Simulation summary

Q: What does DFT (r2SCAN) give for Al4AgSc5 (P4/mmm)?
A: The permittivity at 633 nm (ε1) is -1.6 and the permittivity at 633 nm (ε2) is 26.

Q: What does DFT (r2SCAN) give for ZnIr5Sc6 (Immm)?
A: The permittivity at 633 nm (ε1) is -7.3 and the permittivity at 633 nm (ε2) is 11.

Task: estimate the DFT (r2SCAN) result for ZrSc2YSb2 (I4mm).
Answer: permittivity at 633 nm (ε1) 3.5 and permittivity at 633 nm (ε2) 12

Q: What does DFT (r2SCAN) give for Pt7MgCa2P3 (I-4m2)?
A: The permittivity at 633 nm (ε1) is -5.3 and the permittivity at 633 nm (ε2) is 20.

Task: estimate the DFT (r2SCAN) result for AuCa2SrBa (P4/mmm).
Answer: permittivity at 633 nm (ε1) -7.6 and permittivity at 633 nm (ε2) 6.3

Q: What does r2SCAN+rVV10 give for BiY4As3 (P63/mmc)?
A: The permittivity at 633 nm (ε1) is 7.7 and the permittivity at 633 nm (ε2) is 10.

Task: estimate the r2SCAN+rVV10 result for Ba2ScTaSe6 (R-3m).
Answer: permittivity at 633 nm (ε1) 6.1 and permittivity at 633 nm (ε2) 8.5

Task: estimate the DFT (r2SCAN) result for Ru2ScB3 (Cmcm).
Answer: permittivity at 633 nm (ε1) 20 and permittivity at 633 nm (ε2) 22

Task: estimate the DFT (r2SCAN) result for Au2TiMg (Fm-3m).
Answer: permittivity at 633 nm (ε1) 0.27 and permittivity at 633 nm (ε2) 13

Q: What does DFT (r2SCAN) give for GaPd6Ba2P (R-3m)?
A: The permittivity at 633 nm (ε1) is 2.9 and the permittivity at 633 nm (ε2) is 16.

Task: estimate the DFT (r2SCAN) result for Sn2AlLa2 (Immm).
Answer: permittivity at 633 nm (ε1) 3.3 and permittivity at 633 nm (ε2) 21

Task: estimate the DFT (r2SCAN) result for CuRh3Ca2Ge4 (P-4m2).
Answer: permittivity at 633 nm (ε1) -10 and permittivity at 633 nm (ε2) 8.0